Simulation summary

r2SCAN run on Ir3Sn4 (R-3m), 119Sn Mössbauer spectrum finished: mean isomer shift against CaSnO3 or SnO2 = 1.65 mm/s
r2SCAN run on Ba2PdSn2 (C2/m), 119Sn Mössbauer spectrum finished: mean isomer shift against CaSnO3 or SnO2 = 1.99 mm/s
r2SCAN run on HfNbCu2Sn4 (P4mm), 119Sn Mössbauer spectrum finished: mean isomer shift against CaSnO3 or SnO2 = 1.77 mm/s
r2SCAN run on Ca6Ag2Sn7 (C2/m), 119Sn Mössbauer spectrum finished: mean isomer shift against CaSnO3 or SnO2 = 2.05 mm/s
r2SCAN run on SnP2O6 (C2/c), 119Sn Mössbauer spectrum finished: mean isomer shift against CaSnO3 or SnO2 = 4.32 mm/s
r2SCAN run on Gd8Sn3O8 (C2/m), 119Sn Mössbauer spectrum finished: mean isomer shift against CaSnO3 or SnO2 = 2.07 mm/s
r2SCAN run on Pd12GaSn3 (P4/mmm), 119Sn Mössbauer spectrum finished: mean isomer shift against CaSnO3 or SnO2 = 1.69 mm/s
r2SCAN run on Sn5W8O22 (P63/m), 119Sn Mössbauer spectrum finished: mean isomer shift against CaSnO3 or SnO2 = 3.28 mm/s
r2SCAN+rVV10 run on CaSn3S4 (Pm), 119Sn Mössbauer spectrum finished: mean isomer shift against CaSnO3 or SnO2 = 3.44 mm/s
r2SCAN run on CsRb3Hg2Sn2 (Pm), 119Sn Mössbauer spectrum finished: mean isomer shift against CaSnO3 or SnO2 = 2.11 mm/s
r2SCAN run on SrCaMg2Sn2 (P3m1), 119Sn Mössbauer spectrum finished: mean isomer shift against CaSnO3 or SnO2 = 1.79 mm/s
r2SCAN run on SrIr4Sn6 (I-42m), 119Sn Mössbauer spectrum finished: mean isomer shift against CaSnO3 or SnO2 = 1.77 mm/s
r2SCAN run on Ba2Au3Sn6 (P-62m), 119Sn Mössbauer spectrum finished: mean isomer shift against CaSnO3 or SnO2 = 2.32 mm/s
r2SCAN run on TiZnSn (Amm2), 119Sn Mössbauer spectrum finished: mean isomer shift against CaSnO3 or SnO2 = 1.81 mm/s
r2SCAN run on SrMg2Sn2 (P21/m), 119Sn Mössbauer spectrum finished: mean isomer shift against CaSnO3 or SnO2 = 1.98 mm/s
r2SCAN+rVV10 run on Sn5Se4 (P21/c), 119Sn Mössbauer spectrum finished: mean isomer shift against CaSnO3 or SnO2 = 2.90 mm/s
r2SCAN run on Ba2ScMg3Sn4 (P-4m2), 119Sn Mössbauer spectrum finished: mean isomer shift against CaSnO3 or SnO2 = 2.00 mm/s
r2SCAN run on Sr2CaSn8 (C2/m), 119Sn Mössbauer spectrum finished: mean isomer shift against CaSnO3 or SnO2 = 2.39 mm/s
r2SCAN run on AuSn2P (R3m), 119Sn Mössbauer spectrum finished: mean isomer shift against CaSnO3 or SnO2 = 2.55 mm/s
r2SCAN run on Ba2GaSn3 (Cm), 119Sn Mössbauer spectrum finished: mean isomer shift against CaSnO3 or SnO2 = 2.09 mm/s
r2SCAN+rVV10 run on InGaSn2S5 (Cmc21), 119Sn Mössbauer spectrum finished: mean isomer shift against CaSnO3 or SnO2 = 3.63 mm/s
r2SCAN+rVV10 run on CsSn5Cl11 (C2/m), 119Sn Mössbauer spectrum finished: mean isomer shift against CaSnO3 or SnO2 = 4.12 mm/s
r2SCAN run on Ni3FeSn2(PO4)6 (R3), 119Sn Mössbauer spectrum finished: mean isomer shift against CaSnO3 or SnO2 = -0.02 mm/s
r2SCAN run on CaCuSn4 (Cmcm), 119Sn Mössbauer spectrum finished: mean isomer shift against CaSnO3 or SnO2 = 2.39 mm/s
r2SCAN run on Sr4ZnSn8 (Pmm2), 119Sn Mössbauer spectrum finished: mean isomer shift against CaSnO3 or SnO2 = 2.25 mm/s
r2SCAN run on CaCdSn (P-62m), 119Sn Mössbauer spectrum finished: mean isomer shift against CaSnO3 or SnO2 = 1.87 mm/s
r2SCAN+rVV10 run on Sn4OS3 (Pmn21), 119Sn Mössbauer spectrum finished: mean isomer shift against CaSnO3 or SnO2 = 3.07 mm/s
r2SCAN+rVV10 run on AlSn4S6 (Cc), 119Sn Mössbauer spectrum finished: mean isomer shift against CaSnO3 or SnO2 = 3.19 mm/s
r2SCAN run on Sr2Mg3GaSn4 (P-4m2), 119Sn Mössbauer spectrum finished: mean isomer shift against CaSnO3 or SnO2 = 2.06 mm/s
r2SCAN run on La2Rh4Sn3Ge (P-4m2), 119Sn Mössbauer spectrum finished: mean isomer shift against CaSnO3 or SnO2 = 1.69 mm/s
r2SCAN run on SrNiSn2 (Cmcm), 119Sn Mössbauer spectrum finished: mean isomer shift against CaSnO3 or SnO2 = 1.91 mm/s
r2SCAN+rVV10 run on MgSnSb (Cm), 119Sn Mössbauer spectrum finished: mean isomer shift against CaSnO3 or SnO2 = 2.11 mm/s